1. CaMgAuIn, (110) film, about 12 Å thick (on the ordered crystal's own axes), with Al for the outermost In: optB88-vdW workfunction 4.1 eV
2. SrYPt2P2 (P-3m1), (11-20) face, film 8.2 angstroms in thickness: DFT-HSE06 workfunction 4.0 eV
3. ordered Ta0.25Nb0.75O2 (Immm), (001) face, film 7.0 angstroms in thickness: DFT-PBEsol workfunction 4.6 eV
4. Ti3VTe8 (R-3m), two-dimensional (2D) nanosheet, 2 ML: r2SCAN+D3(BJ) workfunction 5.1 eV